DFT results

trigonal BiBr₆CsHg in P312, #149 / r²SCAN+rVV10 / cesium 5p occupation number per atom 6.0 / centroid of the occupied Cs 5p PDOS (E_VBM = 0) -6.55 eV / bismuth 6s occupation number per atom 2.0 / centroid of the occupied Bi 6s PDOS (E_VBM = 0) -9.09 eV / bismuth 6p occupation number per atom 2.0 / mercury 5d occupation number per atom 10
tetragonal AgGa₄Ir₃La₂ in P-4m2, #115 / r²SCAN / lanthanum 5d occupation number per atom 2.0 / occupied La 5d band centre relative to EF -2.85 eV / lanthanum 4f occupation number per atom 0.2 / occupied La 4f band centre relative to EF -1.88 eV / iridium 5d occupation number per atom 8.1 / occupied Ir 5d band centre relative to EF -2.57 eV
trigonal Br₂CaH₂O₂Sn in P3m1, #156 / r²SCAN / hydrogen 1s occupation number per atom 0.3 / centroid of the occupied H 1s PDOS (E_VBM = 0) -6.29 eV / bromine 4p occupation number per atom 5.6 / centroid of the occupied Br 4p PDOS (E_VBM = 0) -2.34 eV
monoclinic AcNp₃O₁₂Rb₄ in C2/m, #12 / r²SCAN+U / rubidium 4p occupation number per atom 5.9 / centroid of the occupied Rb 4p PDOS (E_VBM = 0) -9.89 eV / actinium 6d occupation number per atom 1.1 / centroid of the occupied Ac 6d PDOS (E_VBM = 0) -3.69 eV / actinium 5f occupation number per atom 0.5 / centroid of the occupied Ac 5f PDOS (E_VBM = 0) -3.02 eV
tetragonal Cu₂In₂IrPtTi₂ in P-4m2, #115 / r²SCAN / titanium 3d occupation number per atom 2.9 / occupied Ti 3d band centre relative to EF -2.09 eV / iridium 5d occupation number per atom 8.1 / occupied Ir 5d band centre relative to EF -2.99 eV / platinum 5d occupation number per atom 9.0 / occupied Pt 5d band centre relative to EF -3.85 eV
monoclinic Ni₃Rh in C2/m, #12 / r²SCAN / nickel 3d occupation number per atom 8.8 / occupied Ni 3d band centre relative to EF -2.27 eV / rhodium 4d occupation number per atom 8.3 / occupied Rh 4d band centre relative to EF -3.20 eV
monoclinic Li₃NpSe₆Ti₂ in C2/m, #12 / r²SCAN / neptunium 6d occupation number per atom 2.2 / neptunium 5f occupation number per atom 4.2 / occupied Np 5f band centre relative to EF -0.77 eV / titanium 3d occupation number per atom 2.6 / occupied Ti 3d band centre relative to EF -2.24 eV / selenium 4p occupation number per atom 4.8
rhombohedral Ag₃Pd₃Se₈ in R-3m, #166 / r²SCAN / silver 4d occupation number per atom 9.7 / occupied Ag 4d band centre relative to EF -4.40 eV / palladium 4d occupation number per atom 8.7 / occupied Pd 4d band centre relative to EF -3.98 eV / selenium 4p occupation number per atom 4.4 / occupied Se 4p band centre relative to EF -3.40 eV
triclinic C₁₂H₁₅N₃O in P-1, #2 / r²SCAN+rVV10 / carbon 2p occupation number per atom 2.8 / centroid of the occupied C 2p PDOS (E_VBM = 0) -5.25 eV / hydrogen 1s occupation number per atom 0.7 / centroid of the occupied H 1s PDOS (E_VBM = 0) -5.94 eV / oxygen 2p occupation number per atom 4.7 / centroid of the occupied O 2p PDOS (E_VBM = 0) -3.08 eV
Li2WBr6 in R-3 / r²SCAN+U+rVV10 / tungsten 5d occupation number per atom 4.3 / bromine 4p occupation number per atom 5.4 / centroid of the occupied Br 4p PDOS (E_VBM = 0) -2.15 eV
SrYAuTe3 in P21/m / r²SCAN+rVV10 / yttrium 4d occupation number per atom 1.9 / gold 5d occupation number per atom 9.8 / centroid of the occupied Au 5d PDOS (E_VBM = 0) -4.23 eV / tellurium 5s occupation number per atom 1.8 / centroid of the occupied Te 5s PDOS (E_VBM = 0) -11.18 eV / tellurium 5p occupation number per atom 4.8
Ca2TiVO6 in P21/c / r²SCAN+U / titanium 3d occupation number per atom 1.9 / centroid of the occupied Ti 3d PDOS (E_VBM = 0) -4.53 eV / vanadium 3d occupation number per atom 2.9 / centroid of the occupied V 3d PDOS (E_VBM = 0) -3.83 eV / oxygen 2p occupation number per atom 5.1 / centroid of the occupied O 2p PDOS (E_VBM = 0) -3.60 eV
monoclinic LaMoN₂O in P2₁/c, #14 / r²SCAN / oxygen 2p occupation number per atom 4.9 / occupied O 2p band centre relative to EF -4.62 eV / nitrogen 2p occupation number per atom 3.9 / occupied N 2p band centre relative to EF -4.05 eV
cubic In₂La in Fd-3m, #227 / r²SCAN / lanthanum 5d occupation number per atom 2.2 / occupied La 5d band centre relative to EF -1.65 eV / lanthanum 4f occupation number per atom 0.1 / occupied La 4f band centre relative to EF -1.14 eV / indium 5s occupation number per atom 1.1 / occupied In 5s band centre relative to EF -5.58 eV
tetragonal Ba₄BiP in P4/mmm, #123 / r²SCAN+rVV10 / phosphorus 3p occupation number per atom 4.9 / occupied P 3p band centre relative to EF -2.48 eV
Ca2Pd3AuGa4 in P-4m2 / r²SCAN / palladium 4d occupation number per atom 9.3 / occupied Pd 4d band centre relative to EF -3.47 eV / gold 5d occupation number per atom 9.6 / occupied Au 5d band centre relative to EF -5.27 eV / gallium 4s occupation number per atom 1.3 / occupied Ga 4s band centre relative to EF -6.56 eV
hexagonal Ir₁₉Si₁₂Y₅ in P-62m, #189 / r²SCAN / yttrium 4d occupation number per atom 2.1 / occupied Y 4d band centre relative to EF -3.22 eV / iridium 5d occupation number per atom 8.1 / occupied Ir 5d band centre relative to EF -3.48 eV / silicon 3p occupation number per atom 2.8 / occupied Si 3p band centre relative to EF -4.76 eV
rhombohedral La₂Rh₂Zn₁₅ in R-3m, #166 / r²SCAN / lanthanum 5d occupation number per atom 3.0 / occupied La 5d band centre relative to EF -2.18 eV / lanthanum 4f occupation number per atom 0.2 / occupied La 4f band centre relative to EF -1.58 eV / rhodium 4d occupation number per atom 8.7 / occupied Rh 4d band centre relative to EF -2.18 eV
tetragonal As₅Co₅Ta₄ in I-4, #82 / r²SCAN / tantalum 5d occupation number per atom 4.0 / centroid of the occupied Ta 5d PDOS (E_VBM = 0) -2.69 eV / cobalt 3d occupation number per atom 8.0 / centroid of the occupied Co 3d PDOS (E_VBM = 0) -1.76 eV / arsenic 4s occupation number per atom 1.6 / centroid of the occupied As 4s PDOS (E_VBM = 0) -11.70 eV
hexagonal Bi₂RuSc₃Zr₃ in P-62m, #189 / r²SCAN / scandium 3d occupation number per atom 1.8 / occupied Sc 3d band centre relative to EF -1.42 eV / zirconium 4d occupation number per atom 3.1 / occupied Zr 4d band centre relative to EF -1.73 eV / ruthenium 4d occupation number per atom 7.3 / occupied Ru 4d band centre relative to EF -2.69 eV
trigonal Ba₄FeO₉Rh₂ in P321, #150 / r²SCAN+U / oxygen 2p occupation number per atom 5.1 / centroid of the occupied O 2p PDOS (E_VBM = 0) -3.12 eV
Cs2As3 in Fmmm / r²SCAN+rVV10 / cesium 5p occupation number per atom 6.0 / centroid of the occupied Cs 5p PDOS (E_VBM = 0) -9.52 eV / arsenic 4s occupation number per atom 1.7 / centroid of the occupied As 4s PDOS (E_VBM = 0) -10.78 eV / arsenic 4p occupation number per atom 3.7 / centroid of the occupied As 4p PDOS (E_VBM = 0) -2.86 eV
rhombohedral CP₃Se₄Y₈ in R-3m, #166 / r²SCAN / yttrium 4d occupation number per atom 2.0 / carbon 2p occupation number per atom 3.4 / occupied C 2p band centre relative to EF -2.20 eV / phosphorus 3p occupation number per atom 4.0 / occupied P 3p band centre relative to EF -3.30 eV / selenium 4p occupation number per atom 4.7
schmitterite (O₅TeU) / r²SCAN+rVV10 / tellurium 5p occupation number per atom 1.8 / centroid of the occupied Te 5p PDOS (E_VBM = 0) -4.10 eV / oxygen 2p occupation number per atom 4.7 / centroid of the occupied O 2p PDOS (E_VBM = 0) -2.48 eV